DFT results

With r2SCAN+rVV10, we obtain for the etch step (*O)3Si(CH3) + HF(g) → (*O)3SiF + CH4(g) (HF replacing CH3) on amorphous SiO2 with 4.1 Si-CH3 per nm² (at a site where one Si atom starts bonded to O at 1.62, O at 1.64, O at 1.67, C at 1.85 Å, 1.45 nm² cell) (remark: one patch of a glass that a learned potential made; one site of one small amorphous model) a Bader charge of the reacting Si atom at the transition state of 3.27 e, a Bader charge of the reacting C atom at the transition state of -0.67 e, a Bader charge of the reacting F atom at the transition state of -0.79 e and a Bader charge of the reacting H atom at the transition state of 0.51 e.